{"compound": "electron ionization of gaseous IrBr with loss of a neutral bromine atom to leave Ir⁺ + 2e⁻", "method": "ωB97M-V//ωB97X-D3(BJ)", "remark": "not checked against measurements; includes a large, rough spin-orbit shift; a ground state's spin is unsure", "thermochemical threshold energy at 0 K [eV]": 11.91}
{"compound": "the gas-phase dissociative electron attachment e⁻ + SnCl(NH2)3 → Sn(NH2)3 + Cl⁻", "method": "B2GP-PLYP-D3(BJ)//ωB97X-D3(BJ)", "remark": "not checked against measurements", "thermochemical threshold energy at 0 K [eV]": 0.36}
{"compound": "gas-phase dissociative electron attachment e⁻ + Ru(acac)2(CO)2 → Ru(acac)(CO)2 + acac⁻", "system": "acac: acetylacetonato", "method": "PBE0-D3(BJ)//ωB97X-D3(BJ)", "remark": "not checked against measurements", "thermochemical threshold energy at 0 K [eV]": 0.36}
{"compound": "dissociation of an isolated BOCl molecule into BCl and O⁻ upon capture of a free electron", "method": "ωB97M-V//ωB97X-D3(BJ)", "remark": "not checked against measurements", "thermochemical threshold energy at 0 K [eV]": 6.72}